Calculated properties

CaLiCl3 (Cmc21, orthorhombic), +3.38% shear strain between [001] and [010]
functional: r2SCAN+rVV10
calculated VBM–CBM gap: 6.04 eV